DFT results

| Compound | System | Functional | Remark | Result |
|---|---|---|---|---|
| dissociative electron capture by gaseous MoO2Br to give MoOBr⁻ and atomic oxygen | - | ωB97M-V//ωB97X-D3(BJ) | not checked against measurements; a ground state's spin is unsure | thermochemical reaction threshold ΔE(0 K) 4.48 eV |
| N on O's site in amorphous In-Ga-Zn oxide (In:Ga:Zn = 2:3:1) | at an O site originally bonded to Ga at 1.95 Å, Ga at 2.12 Å, In at 2.13 Å, In at 2.30 Å | DD-PBE0 | a learned potential made the glass; not checked against measurements, and a related check on crystals missed; one site in one model | (1+/1-) level's depth below the conduction band minimum 1.43 eV; (1+/1-) level relative to the valence band maximum 2.09 eV |
| Na adatom on free-standing monolayer h-BN | - | r2SCAN+rVV10 | not checked against measurements | zero-charge defect formation energy, bcc sodium metal reservoir 1.00 eV |
| gaseous SiH(OMe2) | name: (dimethyl ether)hydridosilicon | ωB97M-V//ωB97X-D3(BJ) | not checked against measurements | AEA (anion consists of loosely bound fragments) 0.58 eV |
| gas-phase reaction AsH2(OEt) → AsH2(OH) + C2H4 | - | transition-state theory on r2SCAN-D4//PBE0-D3(BJ) | not checked against measurements | log10 k∞ (s⁻¹) at 200 °C -12.6; log10 k∞ (s⁻¹) at 300 °C -7.9; log10 k∞ (s⁻¹) at 400 °C -4.6 |
| the reaction SiClCH2CHCH2* → SiCH2CHCH2* + Cl* on Si-terminated PtSi(011) (axes b < a < c) | - | rev-vdW-DF2 | this method missed its lab check; the barrier may be far too high, as the path may not begin at the reactant's lowest pose | activation energy from the adsorbed reactant 0.60 eV |
| *CCHCHCHCHCC → *CCHCHCCHCC + *H over Ru(10-15) | - | r2SCAN+rVV10//rev-vdW-DF2 | not checked against measurements | reaction energy with each species adsorbed separately -0.49 eV |
| AlN (wurtzite), Ca content 8.33% and Ti content 8.33% of cation sites | (0001)-oriented film at +1% biaxial strain, single Al40Ca4Ti4N48 special quasirandom structure | r2SCAN+rVV10 | - | effective coordination number (ECN) of Al 3.9; mean bond distance of Al to its bonded neighbours 1.904 Å; effective coordination number (ECN) of Ca 4.0; mean bond distance of Ca to its bonded neighbours 2.252 Å; effective coordination number (ECN) of Ti 4.0; mean bond distance of Ti to its bonded neighbours 1.945 Å |